First-principles data

- TbRu2P in Pnma: DFT-r2SCAN shear modulus G 57 GPa, Young's modulus (Y) 156 GPa
- LuTa4Re3Os2 in P4/mmm: DFT-r2SCAN shear modulus G 144 GPa, Young's modulus (Y) 364 GPa
- Cu4CdZnGe2O8 in P1: DFT-r2SCAN shear modulus G 31 GPa, Young's modulus (Y) 84 GPa
- LiRh3O6 in Pnma: DFT-r2SCAN shear modulus G 72 GPa, Young's modulus (Y) 189 GPa
- AcRhSi3 in C2/m: DFT-r2SCAN shear modulus G 50 GPa, Young's modulus (Y) 132 GPa
- ordered GeSe0.2S0.8 in C2/m: DFT-r2SCAN shear modulus G 47 GPa, Young's modulus (Y) 109 GPa
- Ba5Sc2Nb14O23F2 in I4/mmm: DFT-r2SCAN shear modulus G 93 GPa, Young's modulus (Y) 234 GPa
- Ni2IrPt in R-3m: DFT-r2SCAN shear modulus G 124 GPa, Young's modulus (Y) 320 GPa